Computed values

We ran rev-vdW-DF2 on AlF* on Al/Co-terminated CoAl(110) (0.91 nm² of surface per periodic cell) (remark: not checked against measurements) and found that its average E_ads at 1.1 adsorbates/nm², negative for exothermic adsorption is -2.83 eV, its average E_ads at 6.6 adsorbates/nm², negative for exothermic adsorption is -2.94 eV, its average E_ads at 8.8 adsorbates/nm², negative for exothermic adsorption is -2.94 eV, its average E_ads at 9.9 adsorbates/nm², negative for exothermic adsorption is -2.83 eV, its average E_ads at 11.0 adsorbates/nm², negative for exothermic adsorption is -2.71 eV and its average E_ads at 12.1 adsorbates/nm², negative for exothermic adsorption is -2.53 eV.

We ran ωB97M-V without VV10//ωB97X-D3(BJ) on gaseous Te(OH)(OiPr) (name: hydroxo(isopropoxo)tellurium) and found that its electric dipole moment is 0.49 D.

We ran a collision-limit estimate on ωB97M-V//PBE0-D3(BJ) on the gas-phase reaction CoCp(CO)(PEt3) → CoCp(CO) + PEt3 (remark: not checked against measurements; unsure, as CCSD(T) disagrees) and found that its upper bound on log10(k∞/s⁻¹) at 200 °C is 6.1, its upper bound on log10(k∞/s⁻¹) at 300 °C is 8.7 and its upper bound on log10(k∞/s⁻¹) at 400 °C is 10.5.

When the reaction SiHOC(CF3)(CHC(CF3)(O))* → hfac* + SiH* on Ir(211) (hfac: hexafluoroacetylacetonate) is calculated with rev-vdW-DF2 (remark: this method missed its lab check), the activation energy (Ea) relative to the adsorbed reactant state is 0.68 eV.

When a V_Si center in sinoite (Si2N2O) (charge -1, spin 1/2, about C1 symmetry, nucleus: Si with 1 O at 1.63 Å and 3 N at 1.71 to 1.74 Å, 1.71 Å from the atom with the most spin, the higher in isotropic coupling's size of 2 such) is calculated with DD-PBE0 on HSE06 geometries (remark: this charge is never the stable one; the isotropic part lacks core polarization), the isotropic hyperfine constant a(²⁹Si) is 32.1 MHz and the ²⁹Si dipolar hyperfine coupling T (A∥ = a_iso + 2T) is -0.81 MHz.

We ran HSE06 on r²SCAN geometries on Sn on Ga's site at the threading screw (c-type) dislocation in GaN (space group P63mc) (Burgers vector [0001], line along [0001], lowest core structure found, one defect per 10.4 Å of line) (remark: the same calculation in r2SCAN missed its lab check in Si) and found that its defect–dislocation binding energy at EF = EV + 1.36 eV, positive for attraction is 0.50 eV and its defect–dislocation binding energy at EF = EV + 3.07 eV, positive for attraction is 1.65 eV.

We ran r²SCAN on an In atom (neighbours O at 2.13, 2.14, 2.15 and 2.33 Å; nearest metal Ga at 3.05 Å; 3.02 Å from the defect) with the most spin in its sphere at an O vacancy holding two H (charge +1; as one H on metal and a hydroxyl; the missing O was bonded to 1 In, 1 Ga and 1 Zn; nearest metals Ga at 1.7 Å, Zn at 2.0 Å, Zn at 2.9 Å, In at 3.0 Å and In at 3.6 Å) in low-density amorphous InGaZnO4 (5.24 g/cm³) (remark: not checked against measurements; a learned potential made the glass; this method's Ga and In couplings were 30 to 70% too small in two measured radicals; the isotropic part lacks core polarization) and found that its isotropic hyperfine interaction with the indium-115 nucleus is 4947 MHz, its principal ¹¹⁵In hyperfine coupling constant of least magnitude is 4885 MHz, its ¹¹⁵In A-tensor principal value (middle by absolute value) is 4889 MHz and its ¹¹⁵In A-tensor principal value (largest by absolute value) is 5067 MHz.

When the reaction O-H* + SiHCl3 → O-SiHCl2* + HCl on amorphous SiO2 film surface with an areal OH density of 4.1/nm² (cell footprint 1.45 nm²) is calculated with ωB97M-V//r²SCAN+rVV10 with a CCSD(T) cluster correction (remark: r2SCAN+rVV10 missed its lab check on barriers; one patch of a glass that a learned potential made; the reference surface relaxed to a lower form; the slab has a lower form), the transition-state energy relative to the separated reactants is 0.28 eV.

We ran PBEsol ΔSCF on r²SCAN+rVV10 geometries on a surface Ru atom (bonded to 6 Al and 4 Ru, and to C of the adsorbate; 0.1 Å above the adsorbate-free surface's top heavy atom; Ru-Al 2.53 to 2.67 Å, Ru-Ru 2.93 to 3.08 Å, Ru-adsorbate C 1.87 Å) beside reacted W(CO)6 (split into C4O4W (on Al and Ru) and 2 × CO (on Ru)) on bare RuAl(110) (coverage 1.00 per nm²) (remark: its lab check passed, but had no case like this; other products may be lower) and found that its ΔBE(Ru 3d5/2) vs. the substrate peak is 0.52 eV.

We ran r²SCAN+rVV10 on the band of the symmetric Hf-Cl stretch of Cl bonded to Hf (one mode per cell) at the reacting site after the step Si-H* + HfCl4 → Si-HfCl3* + HCl on H–Si(100)(2×1) with one Si–H bond per dimer atom (cell covering 1.2 square nanometres) (remark: the product may have lower forms) and found that its harmonic vibrational frequency is 380 cm⁻¹.

We ran rev-vdW-DF2 on MoOBr adsorbed on Si-terminated tetragonal MoSi2(112) (remark: this method missed its lab check on binding energies) and found that its Gibbs adsorption energy within the harmonic approximation at 200 °C and 10 Pa is -4.28 eV, its Gibbs adsorption energy within the harmonic approximation at 300 °C and 10 Pa is -3.99 eV and its Gibbs adsorption energy within the harmonic approximation at 400 °C and 10 Pa is -3.69 eV.

When CH3C(C)CC(CH3)CHO on Ru(10-11) is calculated with rev-vdW-DF2, the net atoms-in-molecules (AIM) charge of the adsorbate is -1.41 e, the work function change upon adsorption at one adsorbate per 0.93 nm² is -0.86 eV and the highest harmonic wavenumber of the adsorbate is 3025 cm⁻¹.

When Cd substituting for Cu at the unstable stacking fault for 1/6[11-2] slip on (111) in Cu (space group Fm-3m, no. 225) is calculated with r²SCAN (remark: not checked against measurements), the segregation energy at the site closest to the fault plane (negative = bound) is -0.100 eV and the Δγ per 1% of sites (dilute random solution estimate) is -4.5 mJ/m².

When the aqueous reaction HOCl + GeH2(GeH3)2 → HCl + GeH(OH)(GeH3)2 (undissociated molecules at 1 mol/L in pure water, no explicit solvent) is calculated with PBE0-D3(BJ)/SMD//B3LYP-D4 (remark: checked against only a few measurements), the ΔG_rxn at 25 °C is -263.2 kJ/mol.

When a C atom (in C3H7Cl2Si; bonded to 3 H and C) of reacted Si(nPr)Cl3 (split into C3H7Cl2Si (on O) and Cl (on Mo)) on Mo(110), with half a layer of O in threefold hollows (2×1) (coverage 0.89 per nm²) is calculated with RPBE ΔSCF on r²SCAN+rVV10 geometries (remark: its lab check passed, but had no case like this; other products may be lower), the C 1s BE (vs. EF, one-point calibration to experiment) is 284.61 eV.

When the (H_i + H_i) complex in rutile TiO2 (charge +1, spin 1/2, about C1 symmetry, nucleus: O with 3 Ti at 1.87 to 2.03 Å, 2.03 Å from the atom with the most spin) is calculated with r²SCAN on HSE06 geometries (remark: this charge is never the stable one; in a test radical the isotropic part was over 25% off the all-electron value), the ¹⁷O isotropic hyperfine coupling constant is 3.74 MHz and the axial component of the ¹⁷O hyperfine tensor, (A∥ − A_iso)/2 is -2.04 MHz.

When CH2CCH2 adsorbed on Mo/N-terminated β-Mo2N(001) is calculated with rev-vdW-DF2, the nearest-neighbour C_ads–Mo_surf distance is 2.16 Å, the nearest-neighbour H_ads–Mo_surf distance is 2.06 Å, the longest intra-adsorbate C-H bond length is 1.15 Å and the maximum C-C bond length within the adsorbate is 1.46 Å.

We ran ωB97M-V/SMD//B3LYP-D4 with no outer waters on aqueous [Fe(C5H7O2)(H2O)4]⁺ (octahedral, quintet, ligand bound by 2 carbonyl O; ligand, in any protonation state: acetylacetonate) and found that its Wiberg bond order from Fe to the ligand's carbonyl O is 0.23 and its Wiberg bond index (WBI) of the Fe–water bond is 0.14.

When the (Ge_Si + V_C) complex in 4H-SiC (4H polytype, charge +1, spin 1/2, on the hexagonal site of Si and the quasi-cubic site of C, about Cs symmetry, nucleus: C with 4 Si at 1.86 to 1.89 Å, 1.86 Å from the atom with the most spin, mean of 2 alike) is calculated with HSE06, the ¹³C hyperfine tensor eigenvalue with the smallest absolute value is 12.5 MHz, the A(¹³C) principal value (second largest in magnitude) is 12.8 MHz, the principal ¹³C hyperfine coupling constant of largest magnitude is 20.2 MHz and the core contribution to A_iso(¹³C) is -2.04 MHz.

We ran scalar-relativistic r²SCAN on an isolated pair of neutral Ge and Xe atoms (lowest electronic state found, spin-unrestricted) and found that its ⟨S²⟩ value at R = 2.2 Å is 2.01, its ⟨S²⟩ value at R = 2.4 Å is 2.01, its ⟨S²⟩ value at R = 2.6 Å is 2.01, its ⟨S²⟩ value at R = 2.8 Å is 2.01 and its ⟨S²⟩ value at R = 3 Å is 2.01.

When the gas-phase reaction ZnCl(NHtBu) → ZnCl + NHtBu is calculated with r²SCAN-D4//PBE0-D3(BJ) (remark: not checked against measurements), the bond strength as the dissociation enthalpy at T = 298 K is 299.2 kJ/mol.

We ran PBEsol + Boltzmann transport with a constant relaxation time on filled skutterudite Os4BaSb12 (at the r2SCAN equilibrium geometry) (remark: the same calculation in r2SCAN missed its lab check on Hall coefficients for a constant mean free path) and found that its initial slope dρ_H/dB of the ordinary Hall resistivity at 295 K (negative if electron-like) is 2.46 ×10⁻¹⁰ m³/C.

We ran r²SCAN+rVV10 on 1,3-dimethylimidazol-2-ylidene adsorbed on TiN(111), with a full layer of NH in the places of the next N (coverage 1.08 per nm², intact) (remark: an idealized termination) and found that its E_def(surface) is 0.07 eV, its E(adsorbate in adsorbed geometry) − E(relaxed free adsorbate) is 0.01 eV, its interaction term of the adsorption energy, with adsorbate and surface in their deformed geometries is -0.71 eV and its nonlocal correlation contribution to the adsorption energy (dispersion) is -0.43 eV.

We ran PBEsol on rutile TiO2 with 2 Ti replaced by Y and 1 oxygen vacancy in a supercell of 8 formula units (coherent epitaxial (101) film on SnO2, most stable of the arrangements tested, P1 structure, in the ideal rutile frame) (remark: the same calculation in r2SCAN+rVV10 missed its lab check; r2SCAN+rVV10 missed a lab check of how strain shifts anatase's soft mode; undoped rutile TiO2 comes out much too soft) and found that its soft-mode frequency (E ∥ a) is 214 cm⁻¹, its polar soft-mode frequency ωSM along b is 214 cm⁻¹, its soft-mode frequency along the c axis is 121 cm⁻¹, its soft-mode fraction of the ionic dielectric constant along a is 0.15, its soft-mode share of the b-axis lattice permittivity is 0.15 and its fractional soft-mode contribution to ε_ion along c is 0.27.

When Ga–As bond cleavage in Ga(OH)2(H2O)-AsH2 (a cluster model of GaAs) by H3PO4 in aqueous solution (3 extra explicit H2O, [etchant] = 1 M, incoming ligand coordinates to the metal first) is calculated with LC-ωPBE-D3(BJ)/SMD//B3LYP-D4 (remark: this method missed its lab check; includes the metal's uptake of water; the metal may hold too few waters), the Gibbs free energy of the reactant complex relative to the separated reactants at 25 °C is -16.8 kJ/mol, the activation free energy from the separated reactants to the first transition state (Ga–O bond formation) at 25 °C is 9.5 kJ/mol, the free energy of intermediate 1 (bond not yet cleaved, new ligand other than water bound to the metal) at 25 °C with respect to the separated reactants is -36.9 kJ/mol, the Gibbs free energy of TS2 (2 H transfers) relative to the separated reactants at 25 °C is 20.7 kJ/mol, the ΔG(IM2) relative to isolated reactants (bond unbroken, new metal-bound group other than H₂O, T = 25 °C) is -12.6 kJ/mol and the ΔG of the product complex vs. separated reactants (25 °C) is -22.8 kJ/mol.

When the gas-phase dissociation CH2FCF2⁻ (in loosely held pieces) → C2HF3 + H⁻ (parent molecule: 1,1,2-trifluoroethyl radical) is calculated with ωB97M-V//ωB97X-D3(BJ) (remark: not checked against measurements), the energy change on dissociation at 0 K is 3.24 eV.

When a Zn atom (bonded to 4 O at 1.92 to 2.03 Å) in amorphous 2:1:2 indium-gallium-zinc oxide (defect-free quenched configuration #1) is calculated with HSE06 on r²SCAN geometries (remark: such values missed their lab check; a learned potential made the glass), the ⁶⁷Zn quadrupole coupling C_Q (eQV_zz/h) is -20.7 MHz.

We ran optB88-vdW//PBE0-D3(BJ) on the gas-phase reaction NbCl5 → NbCl4 + Cl (remark: not checked against measurements) and found that its heat of reaction, ΔH, at 298 K is 316.1 kJ/mol.

When an intermediate complex in the ligand exchange Ga(CH3)3 + TiCl4 → Ga(CH3)2Cl + Ti(CH3)Cl3 in the gas phase (in the singlet state, with the new bonds and those yet to be cleaved) is calculated with ωB97X-D3(BJ), the relative entropy at 298 K and 1 bar (vs. separated reactants) is -172.8 J/(mol K), the d(Ga–Ti) of the additional bond between the reactants is 2.73 Å, the Mayer bond order for the additional inter-reactant Ga-Ti bond is 0.21, the d(C–Ti) of the additional bond between the reactants is 2.94 Å, the Mayer bond order for the additional inter-reactant C-Ti bond is 0.17 and the Hirshfeld charge of the first reactant fragment is 0.12 e.

When a parallel bilayer of HfSe2 on ZrSe2 sliding from AbC AbC to AbC BcA stacking (sites lettered from the bottom, anions in capitals, strained to a common lattice) is calculated with rev-vdW-DF2 (remark: not checked against measurements), the lattice parameter is 3.751 Å, the change in the vacuum-to-vacuum electric potential difference, top minus bottom is -27.9 mV and the switchable 2D polarization (half the absolute change in out-of-plane dipole moment per unit area) is 0.124 pC/m.

We ran PBE0-D3(BJ)//ωB97X-D3(BJ) on gaseous Zn(OH)(hfac) (name: (hexafluoroacetylacetonato)(hydroxo)zinc) (remark: not checked against measurements) and found that its vertical ionization energy is 10.00 eV, its ionization energy (adiabatic) is 9.80 eV, its VEA is 1.58 eV, its electron affinity E(optimized neutral) − E(optimized anion) is 2.08 eV and its negative-ion vertical detachment energy is 2.53 eV.

We ran r²SCAN+rVV10 on Y substituting for Hf paired with an O vacancy at the 180° domain wall on (010) in polar orthorhombic (Pca2₁) Hf0.5Zr0.5O2 (with tetragonal displacements inverted across the wall and no slip of the polar layers, giving local Pbca order, alternating cation planes normal to c, defect associate of charge +1 occupying (0, 0, 0) and (0.25, -0.25, 0.25) in reduced coordinates of the nonpolar parent, 3-fold oxygen site, 53 Å² of wall per associate, wall motion taking oxygen across the cation plane) (remark: not checked against measurements; uncorrected for its images' field, which can attract the wall) and found that its Eb (wall step through the defect, easier direction) is 0.907 eV, its barrier to the wall stepping through the defect in the less favorable direction is 1.021 eV, its Ea for domain-wall motion past the defect (overall, easy direction) is 0.989 eV and its overall energy barrier for the domain wall to pass the defect, harder direction is 1.021 eV.